r²SCAN+rVV10 run on bare Mo(110), reaction Mo(NMe2)4 → C8H23MoN4* + H* (by C-H scission; Mo(NMe2)4 = tetrakis(dimethylamido)molybdenum), 1.12 nm² cell (remark: other bonds change too) finished: C–H separation at the saddle point for the bond that breaks = 1.52 Å, lower limit of the transition-state imaginary frequency = 979 cm-1
r²SCAN+rVV10 run on clean (0001) surface of ruthenium, reaction SiMe3(OMe) → C4H11OSi* + H* (by C-H scission; SiMe3(OMe) = methoxytrimethylsilane), 1.01 nm² of surface per supercell finished: C–H separation at the saddle point for the bond that breaks = 1.46 Å, lower limit of the transition-state imaginary frequency = 899 cm-1, ΔE_ZPE of the transition state with respect to the isolated reactants = -0.16 eV
r²SCAN+rVV10 run on bare TiN(100), reaction SiMe3(NMe2) → C5H14NSi* + H* (by C-H scission, on the surface's metal atoms; SiMe3(NMe2) = (dimethylamino)trimethylsilane), 1.16 nm² cell finished: C–H separation at the saddle point for the bond that breaks = 1.67 Å, lower limit of the transition-state imaginary frequency = 1008 cm-1, ΔE_ZPE of the transition state with respect to the isolated reactants = -0.11 eV
r²SCAN+rVV10 run on clean NiAl (110) facet, reaction RuCp2 → C10H9Ru* + H* (by C-H scission; RuCp2 = bis(cyclopentadienyl)ruthenium), 0.92 nm² of surface per supercell finished: C–H separation at the saddle point for the bond that breaks = 1.72 Å, lower limit of the transition-state imaginary frequency = 637 cm-1, ΔE_ZPE of the transition state with respect to the isolated reactants = -0.19 eV
r²SCAN+rVV10 run on clean (110) surface of tungsten, reaction butanal → C4H7O* + H* (by C-H scission), 1.13 nm² of surface per supercell finished: C–H separation at the saddle point for the bond that breaks = 1.56 Å, lower limit of the transition-state imaginary frequency = 949 cm-1, ΔE_ZPE of the transition state with respect to the isolated reactants = -0.17 eV
r²SCAN+rVV10 run on disordered RuO2 adlayer on Ru(0001) with surface OH coverage of 3.8 per nm² (model of native RuOx on Ru), reaction Hf(NMe2)4 → C8H23HfN4* + H* (by C-H scission; Hf(NMe2)4 = tetrakis(dimethylamido)hafnium), 1.57 nm² of surface per supercell (remark: one patch of a glass that a learned potential made) finished: C–H separation at the saddle point for the bond that breaks = 1.62 Å, lower limit of the transition-state imaginary frequency = 224 cm-1
r²SCAN+rVV10 run on bare TiSi2 (C54) (001), reaction Hf(OiPr)4 → C12H27HfO4* + H* (by C-H scission; Hf(OiPr)4 = tetraisopropoxohafnium), 1.57 nm² of surface per supercell (remark: the slab has a lower form) finished: C–H separation at the saddle point for the bond that breaks = 1.66 Å, lower limit of the transition-state imaginary frequency = 928 cm-1, ΔE_ZPE of the transition state with respect to the isolated reactants = -0.13 eV
r²SCAN+rVV10 run on clean (111) surface of platinum, reaction SiMe2(NMe2)2 → C6H17N2Si* + H* (by C-H scission; SiMe2(NMe2)2 = bis(dimethylamino)dimethylsilane), 1.07 nm² of surface per supercell (remark: its electronic state is in doubt) finished: C–H separation at the saddle point for the bond that breaks = 1.38 Å, lower limit of the transition-state imaginary frequency = 794 cm-1, ΔE_ZPE of the transition state with respect to the isolated reactants = -0.07 eV